Computed values

With r²SCAN, we obtain for an O atom (bonded to 2 In and 1 Ga; 3.09 Å from the defect) at an O vacancy (charge 0; the missing O was bonded to 1 In and 2 Ga; nearest metals Ga at 1.6 Å, Ga at 1.8 Å, In at 2.2 Å, Ga at 3.2 Å and Ga at 3.5 Å) in a-In-Ga-O (cation ratio In:Ga = 1:2) (remark: not checked against measurements; a learned potential made the glass; with the core hole its sign may differ) an initial-state O 1s core-level binding energy shift relative to the O average in the defect-free film of -0.99 eV and an initial-state O 1s core-level binding energy shift relative to the same atom in the defect-free structure of 0.13 eV.

With HSE, we obtain for polar orthorhombic (Pca21) ZrO2 with Gd on 3.12% of the cation sites, Ga on 3.12% of the cation sites and compensating vacancies on 1.56% of the O sites (stress-free, one quasi-random Zr30GdGaO63 cell, single domain, axis 1 the long one and 3 along the polarization as counted from fluorite) (remark: not checked against measurements) a piezoelectric strain constant d33 of -1.0 pm/V, a piezoelectric strain constant d31 of -3.2 pm/V, a piezoelectric strain constant d32 of -2.5 pm/V, a piezoelectric strain constant d15 of -2.4 pm/V, a piezoelectric strain constant d24 of 10.1 pm/V and a clamped-film piezoelectric coefficient d33,f along c of -2.63 pm/V.

Calculations on the reaction Ga-O + H2 → Ga-H + H-O of one molecule with one Ga-O bond in InGaZnO₄ glass (at one 2.13 Å bond picked for a low transition state, with the attacked Ga bonded to 5 O, and the leaving O to 2 Zn, 1 In and 1 Ga at angles of 93°, 121° and 129° to the bond) with transition-state theory on r2SCAN+rVV10 (remark: not checked against measurements; a learned potential made the glass; the search is unsure in glasses with a metal; reducing the cations instead may be far more favourable; no tunnelling or back reaction) yield a log10(k/s⁻¹) at 400 °C, with the molecule already next to the bond of 9.3, a reaction rate per bond at 400 °C in equilibrium with a gas reservoir at 1 bar (log10 of the value in s⁻¹) of -1.5, a log10(k/s⁻¹) at 900 °C, with the molecule already next to the bond of 10.6 and a reaction rate per bond at 900 °C in equilibrium with a gas reservoir at 1 bar (log10 of the value in s⁻¹) of 1.9.

With r²SCAN, we obtain for La incorporated on the Al sublattice (La_Al) in aluminum nitride AlN (zero net charge) an off-centre shift of lanthanum relative to the lattice site of 0.03 Å.

Calculations on the reactant complex of the gas-phase ligand exchange Ir(acac)(CO)2 + BH3 → IrH(CO)2 + BH2OC(CH3)(CHC(CH3)(O)) (singlet; acac: acetylacetonate) with r2SCAN-D4//ωB97X-D3(BJ) (remark: not checked against measurements) yield an enthalpy relative to the separated reactants at 298 K of -67.0 kJ/mol.

With rev-vdW-DF2, we obtain for isolated Cd atom on defective free-standing ML 1H-TaS₂ (one V_S, upper S sublayer) (deposited from above, final relaxed position, 47 atoms in the periodic sheet) a Φ (atom side) of 5.57 eV.

With RPBE//r2SCAN+rVV10, we obtain for the removal of one surface atom as H2O(g) on initially clean anatase TiO₂(101) after adsorption of 7.8 HCl/nm² (1.16 nm² supercell) (remark: not checked against measurements; an upper bound) a minimum removal energy over the sites sampled, any ligands coming from the surface of 0.30 eV.

With r2SCAN-D4//ωB97X-D3(BJ), we obtain for the gas-phase dissociative ionization e⁻ + ScCl2(NHMe) → ScCl2⁺ + NHMe + 2 e⁻ (remark: not checked against measurements) a thermodynamic threshold (T = 0 K) of 10.97 eV.

Calculations on interstitial Zn in wurtzite BeO (P63mc) with HSE (remark: a lower state may be missing; the host's gap may be too narrow; the guest may have taken a host atom's site; this method missed its lab check) yield a (2+/+) defect level above the top of the valence band of 5.65 eV, a (2+/+) defect level below the bottom of the conduction band of 3.91 eV, a (+/0) defect level above the top of the valence band of 6.13 eV, a (+/0) defect level below the bottom of the conduction band of 3.44 eV, a (0/2-) defect level above the top of the valence band of 8.27 eV and a (0/2-) defect level below the bottom of the conduction band of 1.30 eV.

Calculations on the etch step H2O2(g) → H2O (near the surface, with no covalent bond to it) + O (on the site's own Si and its neighbour Si), with the surface's Si-Si parted (the first reaction of H2O2 near the Si-H end group's bond of (*Si)2(*SiH)SiH) on Si(100)-(2×1), with one H on each dimer atom (1.18 nm² cell) with HSE06-D3(BJ)//r2SCAN+rVV10 (remark: r2SCAN+rVV10 missed its lab check on barriers; another bond may react more easily) yield a reaction barrier with respect to the adsorbed reactant of 1.22 eV, a transition state energy with respect to the separated reactants of 0.95 eV, a reverse activation barrier, Ea,rev of 6.19 eV and an overall energy barrier (largest energy rise from any state to any later state) of 1.22 eV.

Calculations on VCp2 adsorbed on α-cristobalite SiO2(101) with 4.9 single silanols per nm² (associative (non-dissociative) adsorption at 0.61 nm⁻²) with r2SCAN+rVV10 yield a total Bader charge summed over the adsorbate atoms, net of nuclear charge of 0.05 e, an adsorption-induced vacuum level shift of -0.42 eV and an absolute Hirshfeld spin moment of the adsorbate of 3.00 μ_B.

With r2SCAN+rVV10 on r2SCAN geometries, we obtain for interstitially incorporated Ru in amorphous Zn₂SiO₄ (q = +2, EF = Eg/2 above the VBM, average of the lowest-energy sites of all cells) (remark: not checked against measurements; a learned potential made the glass) a solution energy referenced to bulk Ru of 2.00 eV and an E_sol vs. isolated Ru atom of -4.67 eV.

Calculations on the Zr–C complex (Zr_Hf–C_O) in monoclinic HfO₂ (P2₁/c) (charge +3, at a 3-fold site of O, C1 symmetry, local vibrational mode: the highest of 2) with RPBE at r2SCAN's lattice (remark: its lab check passed, but had no case like this) yield a harmonic vibrational frequency of 1014 cm-1.

With harmonic transition-state theory on RPBE//rev-vdW-DF2, we obtain for the elementary step CH₃CH₂CH₂C* → CH₃CH₂CHC* + H* on the Ru/Si-terminated (110) surface of RuSi in the CsCl structure type a decadic logarithm of the forward rate coefficient in s⁻¹ at 200 °C of 8.2, a decadic logarithm of the forward rate coefficient in s⁻¹ at 300 °C of 9.0, a decadic logarithm of the forward rate coefficient in s⁻¹ at 400 °C of 9.5 and a log10 of the backward rate constant in site⁻¹ s⁻¹ at 300 °C and unit coverages of 9.6.

Calculations on the reaction Si-Si + HF → Si-F + H-Si of one molecule with one Si-Si bond in a-SiOₓ (x = 1.5, Si₄₄O₆₆ model) (single site chosen for a low-energy TS: bond length 2.42 Å, Si under attack bound to 2 O and 2 Si, departing Si bound to 2 O and 2 Si with angles of 101°, 105° and 125° to that bond) with PBE0-D3(BJ) on r2SCAN+rVV10 geometries (remark: the glass is a bond-switching model) yield a theoretical band gap at Γ of the host cell before the molecule is added of 4.65 eV, a theoretical cell bandgap at the Γ point with the molecule adjacent, prior to reaction of 4.64 eV, a theoretical HOMO–LUMO gap of the transition-state cell at Γ of 4.89 eV and a theoretical Γ-point electronic gap of the cell in the reaction's final state of 4.87 eV.

Calculations on a free pair of neutral iron and iridium atoms (lowest-energy electronic solution found, vs. two non-interacting atoms) with scalar-relativistic PBE0 (remark: not checked against measurements; lacks spin-orbit coupling, which matters here) yield an interatomic potential energy U(r) at r = 1.6 Å of 4.108 eV, an interatomic potential energy U(r) at r = 1.8 Å of -0.664 eV and an interatomic potential energy U(r) at r = 2 Å of -2.214 eV.

Calculations on the reaction MoCl5 → MoCl4* + Cl* at a full inhibitor layer of ethanethiol (bound by EtSH + OH* → C2H5S* + H2O; 4.5 per nm²) on amorphous Al₂O₃ with 7.2 OH/nm² (1.11 nm² supercell, gas pressure 10 Pa) with transition-state theory on rev-vdW-DF2//r2SCAN+rVV10 (remark: not checked against measurements; from a constrained structure, not a true saddle; one patch of a glass that a learned potential made; the slab has a lower form; with estimated vibrations) yield a log10 of the first-order rate constant for reaction of the adsorbed species, in s⁻¹, at 400 °C of -3.8.

Calculations on the 180° domain wall parallel to (11-20) in ZnS (wurtzite, P6_3mc) (armchair 180° wall, a-lattice strained biaxially by -4%, ⊥ Ps) with r2SCAN+rVV10 yield a mean bond distance around Zn atoms in the domain interior of 2.287 Å, an average bond length of Zn at the domain wall of 2.279 Å and an avg. Zn bond length, DW migration TS of 2.270 Å.

With dielectric-dependent range-separated hybrid r2SCAN, we obtain for Re on Mo's site in free-standing monolayer 2H-MoS2 (remark: a charge is only barely stable; such values missed their lab check) a (0/-) defect level above the top of the valence band of 2.68 eV, a (0/-) defect level below the bottom of the conduction band of 0.08 eV and a (0/-1) charge transition level relative to the vacuum level of -3.98 eV.

With scalar-relativistic r2SCAN, we obtain for a free pair of neutral neon and ruthenium atoms (lowest-energy state found, classical scattering from the repulsive branch, Ne incident on Ru at rest, as a function of laboratory energy) (remark: not checked against measurements) a nuclear stopping cross section per target atom at a projectile energy of 120 eV of 104 eV Å², a nuclear stopping cross section per target atom at a projectile energy of 360 eV of 180 eV Å², a nuclear stopping cross section per target atom at a projectile energy of 1200 eV of 305 eV Å² and a nuclear stopping cross section per target atom at a projectile energy of 3599 eV of 429 eV Å².

With HSE, we obtain for a vacancy of Si in Si2N2O (Cmc21) (net spin 1 μB at charge -3 and 0 μB at charge -4) (remark: an unsure charge correction; such barriers missed their lab check, and real ones can be far lower) a classical barrier for electron capture at charge state -3 (configuration-coordinate diagram) of 0.33 eV and a Marcus-theory energy barrier to electron capture, initial charge -3 of 0.41 eV.

Calculations on the niobium silicide Nb₃Si (I-4) (relaxed using the r2SCAN functional) with LAK + Boltzmann transport with a constant relaxation time (remark: the same calculation in r2SCAN missed its lab check on Hall coefficients for a constant mean free path; a component's sign depends on the scattering that is assumed) yield a 295 K ordinary Hall coeff. (low field, B along a, − for electrons, + for holes) of -4.48 ×10⁻¹⁰ m³/C, an ordinary Hall coefficient R0 in the low-field limit (T = 295 K, H ∥ c, negative for electrons) of 6.78 ×10⁻¹⁰ m³/C and an ordinary ⟨RH⟩ (295 K, B → 0, orientation average) of -0.729 ×10⁻¹⁰ m³/C.

With optB88-vdW//rev-vdW-DF2, we obtain for the surface reaction CH₃N(CH)CH_ads → CH₃NCH_ads + CH_ads at the Al/Rh-terminated (110) surface of RhAl (remark: the same calculation in rev-vdW-DF2 missed its lab check) an Ea from the adsorbed reactant of 1.04 eV.

With HSE06//r2SCAN+rVV10, we obtain for the removal of one surface atom as H2O(g) on (10-10)-oriented wurtzite ZnO with H adsorbed on its bare surface to an areal density of 4.5 nm⁻² (1.34 nm² supercell) (remark: not checked against measurements; an upper bound) a minimum removal energy over the sites sampled, any ligands coming from the surface of 1.36 eV.

With CCSD(T)//ωB97X-D3(BJ), we obtain for the gas-phase electron-impact dissociative ionization e + S₂Cl₂ → SCl⁺ + SCl + 2e (parent molecule: disulfur dichloride) (remark: not checked against measurements) a thermodynamic threshold (T = 0 K) of 12.18 eV.

Calculations on SiBr(CH3)3 adsorbed on Mo(110) with detailed balance with unit sticking on optB88-vdW//rev-vdW-DF2 (remark: the same calculation in rev-vdW-DF2 missed its lab check on binding energies) yield a log₁₀ of the desorption rate coefficient in s⁻¹ at 200 °C of 7.2, a log₁₀ of the desorption rate coefficient in s⁻¹ at 300 °C of 8.7 and a log₁₀ of the desorption rate coefficient in s⁻¹ at 400 °C of 9.7.

Calculations on the third transition state in the aqueous cleavage of the Ga-O bond of Ga(OH)2(H2O)-OSi(OH)3 (a cluster model of a silicate of Ga) by HF2⁻ (3 further explicit waters, etchant at 1 mol/L, a path on which the metal first binds the new group; at this point: H transfer) with B3LYP-D4/C-PCM yield a length of the Ga–O bond to the leaving group of 2.053 Å and an imaginary frequency magnitude of 379 cm-1.

Calculations on a C atom (bonded to 2 C and O) of intact adsorbed acetylacetone (enol) on bare Ge(100) slab with p(2×2) dimer buckling (coverage = 0.78/nm2) with r2SCAN on r2SCAN+rVV10 geometries yield an initial-state Bader charge of C (no core hole) of 0.42 e.

With HSE06 on r2SCAN geometries, we obtain for Y interstitial in hydrogenated amorphous silicon carbonitride (a-SiCN:H, 39 at.% H) (q = +1, EF = Eg/2 above the VBM, average of the lowest-energy sites of all cells) (remark: not checked against measurements; the glass is a bond-switching model) an E_sol vs. isolated Y atom of -4.88 eV.

Calculations on interstitial N at the (011) twin boundary in C54 TiSi2 (0.88 solute atoms per nm², with a the shortest axis and c the longest) with PBEsol + Landauer transport (remark: the same calculation in r2SCAN missed its lab check on pure metals' clean boundaries) yield a ΔγGB (specific resistance change from the clean GB) of 0.182 fΩ m², an area-specific resistance of 0.960 fΩ m², a 1 − T̄ (T̄ = mean electron transmission probability) of 37.0 % and an area-normalized Landauer conductance of 0.3854 ×10¹⁵ S/m².

With transition-state theory on r2SCAN+rVV10, we obtain for the reaction C2H4(g) → C2H4* (addition to dangling bonds; one C atom bonds to each site) at neighbouring atoms of two dimers in one row (bare Ge and bare Ge) on clean Si(001)-2×1 (2.36 nm² cell) (remark: this method missed its lab check on barriers; a state with two lone dangling bonds may have a lower, spin-polarized form) a log10 of the gas-surface reaction rate in s⁻¹ per free site at a reactant gas pressure of 1 Torr and 400 °C of 4.7, a log10 of the gas-surface reaction rate in s⁻¹ per free site at a reactant gas pressure of 1 Torr and 600 °C of 4.1, a log10 of the gas-surface reaction rate in s⁻¹ per free site at a reactant gas pressure of 1 Torr and 800 °C of 3.8, a log10 of the gas-surface reaction rate in s⁻¹ per free site at a reactant gas pressure of 1 Torr and 1000 °C of 3.6, a log10 of the rate constant in s⁻¹ from the adsorbed state at 400 °C of 10.7 and a log10 of the rate constant in s⁻¹ from the adsorbed state at 600 °C of 11.1.

With r2SCAN+rVV10, we obtain for the etch step (*N)3Si(NH2) + H2O(g) → (*N)2Si(NH2)(OH) + *NH (H2O breaking the Si-N back bond) on amorphous Si3N4 with 4.3 NH2 and 4.3 NH per nm² (at the Si that starts bonded to N at 1.73, N at 1.73, N at 1.79 and N at 1.79 Å, whose 1.79 Å bond breaks, 1.16 nm² cell) (remark: its edge-sharing tetrahedra may be unusually reactive; one patch of a glass that a learned potential made; one site of one small amorphous model; the surface is metastable, as it has a lower form) a newly formed Si–O bond distance in the product state of 1.66 Å and a newly formed N–H bond distance in the product state of 1.01 Å.